1. Al2MgSiN4 (I-42m): r²SCAN density 3.22 g/cm³, energy above competing phases 42 meV/atom, cohesive energy 5.55 eV/atom
2. RuCuO4 (Pnc2), spin polarisation off: r²SCAN density 6.29 g/cm³, cohesive energy 4.42 eV/atom, states at Fermi level 0.374 per eV per atom
3. Hf2BC (Cmcm): r²SCAN density 12.28 g/cm³, energy above competing phases 45 meV/atom, states at Fermi level 0.27 per eV per atom
4. In9Cd4Ca11 (Cmmm): r²SCAN density 4.81 g/cm³, energy above competing phases 43 meV/atom, cohesive energy 2.53 eV/atom, states at Fermi level 0.43 per eV per atom